Simulation summary

formation of the loosely bound complex ClNO⁻ and a free O atom by DEA to ClNO$_{2}$ in the gas phase by PBE0-D3(BJ)//ωB97X-D3(BJ) (remark: not checked against measurements) -> thermochemical threshold energy at 0 K 1.09 eV
hydroxylated α-cristobalite SiO$_{2}$(101) (single silanols, 4.9 OH/nm²), C atom (in C6H17HfN2; bonded to 3 H and N; 3.2 Å above the adsorbate-free surface's top heavy atom) of the adsorbed product of the step O-Hf(NEtMe)3* + H2 → O-HfH(NEtMe)2* + HNEtMe (earlier: Hf(NEtMe)4 binds at O-H and loses NEtMe as HNEtMe), adsorbate coverage of 0.61 per nm² by r²SCAN on r²SCAN+rVV10 geometries (remark: the product may have lower forms) -> Bader charge of C (ground state) 0.36 e, Bader charge of C (with the core hole, counting its charge) -0.77 e, adsorbate's gain of Bader electrons with the core hole (which overstates the charge transfer) 0.10
cyclo[C(CH$_{2}$CH$_{3}$)(SiI$_{2}$)CHCHCHCH](ads) → cyclo[C(CH$_{2}$CH$_{3}$)(SiI)CHCHCHCH](ads) + I(ads) over Si-terminated CoSi$_{2}$ (111) by rev-vdW-DF2 (remark: this method missed its lab check; the saddle has no imaginary mode on a rigid slab) -> activation barrier from the adsorbed reactant 0.00 eV
amorphous-phase HfOF$_{2}$, reaction Hf* + 4 F* + 2 CH4(g) → Hf vacancy + HfF2(CH3)2(g) + 2 HF(g) at a top Hf atom (originally bonded to 6 F), 1.39 nm² supercell by rev-vdW-DF2//r²SCAN+rVV10 (remark: r2SCAN+rVV10 missed its lab check on which materials etch; one site of one small amorphous model) -> overall reaction energy per atom removed 6.82 eV
bare Cu(111), AlCl3 adsorbed on a full inhibitor layer of butanethiol (bound by BuSH → C4H9S* + ½ H2; 6.1 per nm²), 1.48 nm² cell by transition-state theory on optB88-vdW//r²SCAN+rVV10 (remark: not checked against measurements; with estimated vibrations) -> log10 of the rate constant of molecular desorption in s⁻¹ (150 °C) 11.2, log10 of the rate constant of molecular desorption in s⁻¹ (250 °C) 12.1, log10 of the rate constant of molecular desorption in s⁻¹ (350 °C) 12.7
gaseous Nb(NtBu)F⁻, quartet, anion of: (tert-butylimido)fluoroniobium by B2GP-PLYP-D3(BJ)//ωB97X-D3(BJ) (remark: the doublet is spin-contaminated, so the true gap may differ much; a ground state's spin is unsure) -> electronic energy of the doublet relative to the quartet 0.11 eV
isolated slab with 8 metal-atom layers built from bulk ferroelectric Pca21 HfO$_{2}$ in the (101) orientation, polar c direction, ε$_{∥}$ = +3% (biaxial), each 39 Å² cell carrying 1 extra OH⁻ on its positive surface and 1 extra H⁺ on its negative surface by r²SCAN+rVV10 (remark: not checked against measurements) -> change from the bulk in the spacing between cation layers 7 and 8 (counted from the polarization's positive face) -13.1 %
polar o-phase of ZrO$_{2}$ (Pca2_1) with Sn substituting 6.25% of the cations and 3.12% of the O sites left vacant without charge compensation, stress-free, Zr$_{30}$Sn$_{2}$O$_{62}$ SQS supercell, one configuration by r²SCAN+rVV10 -> mean Born effective charge of Sn 3.42 e, mean Born effective charge of Zr 5.39 e, mean Born effective charge of O -2.72 e
wurtzite ZnO with Mg on 50% of the cation sites, (0001) film at -3% biaxial strain, one quasi-random Zn24Mg24O48 cell, uniform polarization reversal through the layered hexagonal structure by HSE06 on r²SCAN+rVV10 geometries (remark: not checked against measurements) -> switching barrier 390.7 meV per formula unit
formation of [IrH(SiH$_{3}$)(acac)(CO)$_{2}$] by gas-phase oxidative addition of SiH$_{4}$ to [Ir(acac)(CO)$_{2}$], acac: acetylacetonate by transition-state theory with Eckart tunneling on r²SCAN-D4//ωB97X-D3(BJ) (remark: the same calculation in ωB97M-V missed its lab check on rates; may be far slower at low pressure) -> log10 of the rate constant in cm³ molecule⁻¹ s⁻¹ (100 °C, high-pressure limit) -20.8, log10 of the rate constant in cm³ molecule⁻¹ s⁻¹ (200 °C, high-pressure limit) -19.2, log10 of the rate constant in cm³ molecule⁻¹ s⁻¹ (300 °C, high-pressure limit) -18.0, log10 of the rate constant in cm³ molecule⁻¹ s⁻¹ (400 °C, high-pressure limit) -17.2
TiSi2 (Fddd), free-standing 1.32 nm diameter [010] nanowire, with a the shortest axis and c the longest, 81 atoms per repeat, as Ti27Si54 by RPBE on rescaled r²SCAN geometries (remark: this method missed its lab check on elements' work functions; partly reconstructed from the ideal cut) -> work function 3.93 eV
low-density a-InGaZnO$_{4}$ model with ρ = 4.75 g·cm⁻³, Ga atom (bonded to 4 O at 1.81 to 1.94 Å) (the lower in coupling of 2 such), undefected host, quenched structure no. 1 by LAK on r²SCAN geometries (remark: such values missed their lab check; a learned potential made the glass; the sign means little, as η is near 1) -> quadrupole coupling C_Q of ⁷¹Ga -21.6 MHz